Computed values

| Compound | System | Method | Remark | Result |
|---|---|---|---|---|
| amorphous InGaZnO4 generated with a cooling rate of 270 K/ps | O atom (bonded to 2 Ga and 1 Zn at 1.88 to 2.09 Å), pristine structure from quench run 4 | r2SCAN | such values missed their lab check; a learned potential made the glass | NQCC C_Q for ¹⁷O -3.85 MHz; quadrupole asymmetry parameter η 0.66 |
| (100) 180° domain wall in tetragonal Pb0.500Sr0.500TiO3 | 180-site random alloy, single realization | r2SCAN on r2SCAN+rVV10 geometries | not checked against measurements | DW energy 45 mJ/m² |
| bare Cu(111) | C atom (in C2H5; bonded to 2 H and C, and to 3 Cu of the surface) of reacted ZnEt2 (split into C2H5Zn (on Cu) and C2H5 (on Cu)), coverage 0.67 per nm² | PBEsol ΔSCF on r2SCAN+rVV10 geometries | not checked against measurements; other products may be lower | core-level C 1s binding-energy shift (relative to C bonded to 2 H, C and Zn in gaseous ZnEt2, after adding the adsorbate-free surface's work function) -0.85 eV |
| InP:Si (F-43m, N_Si = 7.3×10²⁰ cm⁻³, 3.7% of P sites) | periodic doping with neutral atoms, cell held at the pristine r2SCAN+rVV10 size and shape | r2SCAN | not checked against measurements | spin-orbit-induced change in the band-filling energy Ev − EF of the undoped host at equivalent rigid-band hole doping 0.027 eV |
| Ge(001) surface with a 2×1 surface unit cell and Cl termination | reaction H2(g) + Cl* → H* + HCl(g) (exchange with a surface group; the two bonds swap partners) at a surface Ge atom, in-plane supercell area 2.56 nm² | RPBE//r2SCAN+rVV10 | not checked against measurements | Ea from the adsorbed state 2.05 eV; transition state energy with respect to the isolated reactants 2.06 eV; reverse barrier from the adsorbed products 1.17 eV |
| addition reaction WO2Cl2 + HCl → WO(OH)Cl3 in the gas phase | - | PW6B95-D3(BJ)//ωB97X-D3(BJ) | not checked against measurements | ΔH of reaction at 298 K -37.5 kJ/mol |
| HF adsorbed on InP(100)-(2×2), ending in P dimers with one H each | coverage 0.72 per nm², intact | RPBE-D3//r2SCAN+rVV10 | not checked against measurements | adsorption energy, negative when adsorption is favourable -0.30 eV |
| amorphous In-Ga-Zn oxide (In:Ga:Zn = 1:1:2) | Zn atom (bonded to 4 O; 3.62 Å from the defect) at an O vacancy (charge +2; the missing O was bonded to 1 Ga and 2 Zn; nearest metals Zn at 2.4 Å, Zn at 2.5 Å, Ga at 3.0 Å, Zn at 3.6 Å and Zn at 3.6 Å) | LAK on r2SCAN geometries | such values missed their lab check; a learned potential made the glass | nuclear quadrupole coupling constant C_Q of ⁶⁷Zn 14.2 MHz |
| otherwise H-covered 4H-SiC(0001) with bilayer steps | reaction SiH2(g) + CH3* → CH2(SiH3)* (insertion in a surface bond) at a surface C atom at a step's edge, a neighbouring C bears H, 2.62 nm² cell | RPBE//r2SCAN+rVV10 | not checked against measurements; a structure isn't fully relaxed | pre-reaction adsorption energy, negative when bound -0.28 eV; energy of the product relative to the separated reactants -1.83 eV |
| aqueous cleavage of the Zn-O bond of Zn(OH)(H2O)2-OGa(OH)2(H2O) (a cluster model of an oxide of In, Ga, Zn or Sn, such as IGZO or ITO) by acid hydrolysis with H3O⁺ | 3 additional explicit water molecules, 1 M etchant, hydrolysis | ωB97M-V/C-PCM//B3LYP-D4 | this method missed its lab check; includes the metal's uptake of water; the metal may hold too few waters; forms with a further bridge, which can be much lower, were left out | free energy of the pre-reaction complex with respect to the isolated reactants at 25 °C -68.3 kJ/mol; transition-state Gibbs energy with respect to the separated reactants (Zn–O scission, 25 °C) -44.6 kJ/mol; free energy of the product complex with respect to the isolated reactants at 25 °C -49.6 kJ/mol |
| amorphous InGaZnO_x (In/Ga/Zn molar ratio 3/1/1) | O vacancy (charge +1; the missing O was bonded to 2 In and 1 Ga; nearest metals Ga at 1.9 Å, In at 2.2 Å, In at 2.6 Å, In at 3.5 Å and In at 3.7 Å) | HSE06 on r2SCAN geometries | not checked against measurements; a learned potential made the glass; it may ionize in a larger cell; this form is never the stable one in HSE06 | second-moment width √M2 of the full In, Ga and H ESR hyperfine envelope 113.2 mT; RMS field spread σB of the whole In, Ga and H EPR hyperfine pattern about its center of gravity (largest single-nucleus contribution excluded) 56.8 mT; PR_spin (fraction of cell, ≈170 atoms) 0.043 |
| Si(111) with a full top-site H termination (one H per top Si atom) after adsorbing 5.2 HCl per nm² | removal of one surface atom as SiCl4(g), 1.15 nm² slab cell | RPBE//r2SCAN+rVV10 | not checked against measurements; a rebuilt layer, which a real surface needn't reach; an upper bound | lowest-energy removal cost among the sites examined, any ligands taken off the surface 0.63 eV |
| gas-phase reaction SiCl2 → SiCl + Cl | - | a collision-limit estimate on PBE0-D3(BJ) with Lindemann falloff | not checked against measurements | log10 of an upper bound on the rate constant in s⁻¹ at 300 °C, in 100 Pa of N2 -29.0 |
| RuAl(110) (clean surface) | surface Al atom (bonded to 6 Ru and 4 Al, and to Cl of the adsorbate; 0.1 Å below the adsorbate-free surface's top heavy atom) beside intact adsorbed WCl6, areal coverage of 1.00 per square nanometer | r2SCAN ΔSCF on r2SCAN+rVV10 geometries | its lab check passed, but had no case like this; at best metastable, as a reacted form is lower | EB(Al 2p3/2) − EB(substrate Al 2p3/2) 0.56 eV; Al 2p3/2 core-level shift excluding final-state screening, relative to the same line of the substrate 0.74 eV; final-state relaxation term in BE(Al 2p3/2) − BE(substrate Al 2p3/2) -0.18 eV |
| β-Si3N4(0001) surface with 6.0 NH2/nm² and 6.0 NH/nm² | reaction N-H* + AlEt3 → N-AlEt2* + C2H6 (first ligand exchange), in-plane supercell area 1.50 nm² | ωB97M-V//r2SCAN+rVV10 | not checked against measurements | pre-reaction adsorption energy, negative when bound -1.63 eV; E_rxn (separated products vs. separated reactants) -1.37 eV; overall reaction energy at the best site found, separated reactants to separated products -2.10 eV; reaction energy from separated reactants to adsorbed products, before desorption -1.72 eV; E_des of the gaseous product 0.35 eV |
| (CH3)3CN* → CH3C(CH2)(CH3)N* + H* on the Al-terminated Al3Ta(110) surface | - | r2SCAN+rVV10//rev-vdW-DF2 | not checked against measurements | reaction energy relative to isolated adsorbed species, without coadsorbate interactions 1.02 eV |
| Lu,Ta-codoped polar orthorhombic Hf0.5Zr0.5O2 (Pca2₁) with 6.25% Lu and 6.25% Ta on the cation sites | fully relaxed at zero stress, one Hf14Zr14Lu2Ta2O64 special quasirandom structure, uniform switching path that exchanges the polar and spacer layers | PBEsol | not checked against measurements | total energy change on polarization reversal with the dopant configuration frozen -1.8 meV per formula unit; ½ΔP on switching, c-axis component 54.3 μC/cm² |
| NiAl(110) (clean surface) | surface Al atom (bonded to 6 Ni and 4 Al, and to O of the adsorbate; 0.1 Å above the adsorbate-free surface's top heavy atom; one of 2 alike) beside reacted CO2 (split into O (on Al and Ni) and CO (on Ni)), areal coverage of 1.08 per square nanometer | r2SCAN+rVV10 | other products may be lower | minimum Al–Ni bond length 2.48 angstrom; largest bonded Al–Ni distance 2.64 angstrom; Al-Al bond length (min) 2.84 angstrom; upper end of the Al–Al bond-length range 2.96 angstrom; Al–O bond length to the adsorbate 1.80 angstrom |
| gas-phase reaction HfCl4 + NH3 → HfCl3(NH2) + HCl | - | transition-state theory on ωB97M-V//PBE0-D3(BJ) | not checked against measurements; the saddle lies below the separated products; the barrier from the reactants' complex may be much higher | log10 of the effective first-order rate constant in s⁻¹ for 100 Pa of coreactant at 200 °C -4.6; log10 of the effective first-order rate constant in s⁻¹ for 100 Pa of coreactant at 300 °C -3.2; log10 of the effective first-order rate constant in s⁻¹ for 100 Pa of coreactant at 400 °C -2.2 |
| SrCp2 adsorbed on hydroxylated α-Al2O3(0001), with 15.3 bridging OH per nm² | 0.73 intact molecules per nm² | r2SCAN+rVV10 | - | adsorbate net charge from Bader analysis 0.03 e; vacuum level shift upon adsorption 1.57 eV |
| the Al adatom on Al-terminated L12 Al3Sc(210) | ideal cut, lowest-energy termination | r2SCAN + transition-state theory with r2SCAN vibrations | this method missed its lab check on pure metals' adatoms; this ideal face wouldn't be stable in equilibrium | log10 of the surface-defect hopping diffusivity in cm²/s at 300 °C, transverse to [001] -16.7 |
| rock-salt MgO | point defect C_O, defect charge -2, concentration 1e20 cm⁻³, carrier-phonon scattering not included | r2SCAN + T-matrix and Boltzmann transport | this method missed its lab check on dopants that give free carriers; the defect's scattering is probably a little low | lattice thermal conductivity reduction at room temperature 15 %; 1/κ_defective − 1/κ_pristine at room temperature 3.2 m K/kW |
| amorphous SiO2 surface bearing 4.1 OH groups per nm² | reaction O-H* + Ru(tmm)(CO)3 → O-Ru(CO)3(tmm·H)* (Ru(tmm)(CO)3 = tricarbonyl(trimethylenemethane)ruthenium) at a full inhibitor layer of (dimethylamino)trimethylsilane (bound by SiMe3(NMe2) + H* → SiC3H9* + C2H7N; 2.8 per nm²), in-plane cell area 1.45 nm² | rev-vdW-DF2//r2SCAN+rVV10 | not checked against measurements; an unconfirmed saddle; one patch of a glass that a learned potential made; the slab has a lower form | TS energy relative to separated reactants 2.60 eV; activation barrier relative to the adsorbed state 3.06 eV; ΔETS, inhibited minus uninhibited surface, each at its best site 2.37 eV |
| adsorbed O atom on an isolated single layer of 2D antimony in the buckled honeycomb phase | - | rev-vdW-DF2 | - | most stable charge state for EF at midgap 0.00 e |